HSE06 predicts that Ta2NbGa2 [#127] (remark: without LO-TO splitting) has a highest-frequency Γ mode without LO–TO splitting of 309 cm⁻¹.

HSE06+D3(BJ) gives C9H8INO2S [#2] (P = 6 GPa) (remark: doubtful: the cell isn't fully relaxed; without LO-TO splitting) a highest-frequency Γ mode without LO–TO splitting of 3228 cm⁻¹.

SevenNet-0 (machine-learned potential) gives Ti2Ir2Co2ZnAl [P-4m2] (remark: without LO-TO splitting) a highest-frequency Γ mode without LO–TO splitting of 301 cm⁻¹.

SevenNet-l3i5 (machine-learned potential) gives LaRuSi2 [#63] (remark: without LO-TO splitting) a highest-frequency Γ mode without LO–TO splitting of 383 cm⁻¹.

PET-OMAD-S (machine-learned potential) predicts that LaSi4C4 [#187] (remark: without LO-TO splitting) has a highest-frequency Γ mode without LO–TO splitting of 1029 cm⁻¹.

GFN1-xTB (tight binding) gives Ag6Cu [R-3] (remark: without LO-TO splitting) a highest-frequency Γ mode without LO–TO splitting of 159 cm⁻¹.

MACE-MPA-0 (machine-learned potential) predicts that Ni2CuAl3 [#156] (remark: without LO-TO splitting) has a highest-frequency Γ mode without LO–TO splitting of 333 cm⁻¹.

MACE-MPA-0 (machine-learned potential) gives Ru11Si5 [#221] (remark: without LO-TO splitting) a highest-frequency Γ mode without LO–TO splitting of 329 cm⁻¹.

PBEsol predicts that Ge2N2O [#36] (-1% axial strain in the [010] direction) (remark: without LO-TO splitting) has a highest-frequency Γ mode without LO–TO splitting of 881 cm⁻¹.

PET-OMat-S (machine-learned potential) predicts that Ca3HgO [#221] (remark: without LO-TO splitting) has a highest-frequency Γ mode without LO–TO splitting of 269 cm⁻¹.

r2SCAN gives Pt3Ni2Al [#65] (remark: doubtful: the result may have an error that comes from the set-up or the analysis; without LO-TO splitting) a highest-frequency Γ mode without LO–TO splitting of 333 cm⁻¹.

AM05 gives Ag2AuAl [#123] (remark: without LO-TO splitting) a highest-frequency Γ mode without LO–TO splitting of 264 cm⁻¹.

PET-OMat-S (machine-learned potential) predicts that Nb3CrAl2Ge2 [#156] (remark: not the ground state; without LO-TO splitting) has a highest-frequency Γ mode without LO–TO splitting of 345 cm⁻¹.

PET-OMat-S (machine-learned potential) predicts that PdAlSn [#160] (remark: without LO-TO splitting) has a highest-frequency Γ mode without LO–TO splitting of 277 cm⁻¹.

PBEsol predicts that BaCaScTiO6 [#216] (remark: without LO-TO splitting) has a highest-frequency Γ mode without LO–TO splitting of 776 cm⁻¹.

LDA predicts that SrCuBi [#129] (remark: without LO-TO splitting) has a highest-frequency Γ mode without LO–TO splitting of 151 cm⁻¹.

HSE06+D3(BJ) gives C5H4N2O2 [#11] (P = 4 GPa) (remark: without LO-TO splitting) a highest-frequency Γ mode without LO–TO splitting of 3352 cm⁻¹.

LDA gives InBr [Cmcm] (-3% biaxial strain in the (010) plane) (remark: without LO-TO splitting) a highest-frequency Γ mode without LO–TO splitting of 102 cm⁻¹.

PET-OMAD-S+D3(BJ) (machine-learned potential) gives TaNb2VN4 [Pmm2] (+1% biaxial strain in the (001) plane) (remark: without LO-TO splitting) a highest-frequency Γ mode without LO–TO splitting of 648 cm⁻¹.

PET-OMAD-S+D3(BJ) (machine-learned potential) predicts that C12H16ZnN2S8 [#12] (remark: without LO-TO splitting) has a highest-frequency Γ mode without LO–TO splitting of 3094 cm⁻¹.

AM05 gives HgMgS2 [#160] (remark: without LO-TO splitting) a highest-frequency Γ mode without LO–TO splitting of 326 cm⁻¹.

SevenNet-0 (machine-learned potential) predicts that Cd3Hg3S2Se4 [P3m1] (remark: without LO-TO splitting) has a highest-frequency Γ mode without LO–TO splitting of 244 cm⁻¹.

MACE-MPA-0 (machine-learned potential) predicts that MgCuHfO4 [#74] (remark: without LO-TO splitting) has a highest-frequency Γ mode without LO–TO splitting of 624 cm⁻¹.

PET-OMat-S (machine-learned potential) predicts that In3GaS4Te2 [#8] (remark: without LO-TO splitting) has a highest-frequency Γ mode without LO–TO splitting of 361 cm⁻¹.

PET-OMat-S (machine-learned potential) gives Al3NiRu [P3m1] (remark: without LO-TO splitting) a highest-frequency Γ mode without LO–TO splitting of 375 cm⁻¹.

MACE-MPA-0 (machine-learned potential) gives Ni4Ag3In3 [#10] (remark: without LO-TO splitting) a highest-frequency Γ mode without LO–TO splitting of 196 cm⁻¹.

HSE06+D3(BJ) gives C10H6O6 [#15] (remark: without LO-TO splitting) a highest-frequency Γ mode without LO–TO splitting of 3311 cm⁻¹.

PBEsol gives Ta5Mn4Co [P4/mmm] (remark: without LO-TO splitting) a highest-frequency Γ mode without LO–TO splitting of 289 cm⁻¹.

SevenNet-l3i5 (machine-learned potential) gives PtRhNiAl3 [#99] (remark: without LO-TO splitting) a highest-frequency Γ mode without LO–TO splitting of 358 cm⁻¹.

PET-OMat-S (machine-learned potential) gives CaZnTeSO8 [P3m1] (remark: without LO-TO splitting) a highest-frequency Γ mode without LO–TO splitting of 1070 cm⁻¹.

HSE06 gives Ba2PtCu [Amm2] (remark: without LO-TO splitting) a highest-frequency Γ mode without LO–TO splitting of 127 cm⁻¹.

MACE-MPA-0 (machine-learned potential) predicts that Sn3Se4 [C2/m] (remark: without LO-TO splitting) has a highest-frequency Γ mode without LO–TO splitting of 159 cm⁻¹.